Computed values

Crystal  Symmetry  Theory  Electron effective mass m* [m0]
ordered Cs$_{0.25}$Rb$_{0.25}$Li$_{0.5}$Br  Imm2  r²SCAN  0.39